Computed values

SnPbGe2 [P-4m2, tetragonal] was studied in MACE-MPA-0 (machine-learned potential), where its volume per atom equals 30.3 Å³/atom.

MgSnZn2O4 [C2/m, monoclinic] (at 4 GPa) was studied in HSE06@PBE, where its theoretical band gap E_g equals 1.48 eV.

Within MACE-MPA-0 (machine-learned potential), LiVO2 [I41/amd, tetragonal] (+2.4% uniaxial strain along [110]) is found to have a volume per atom of 9.7 Å³/atom.

Within MACE-MPA-0 (machine-learned potential), RbScOSe [Pmm2, orthorhombic] (remark: doubtful: it relaxed to a cell whose proportions differ from the given one's by over 8%; without LO-TO splitting) is found to have a highest Γ-point phonon frequency of 391 1/cm.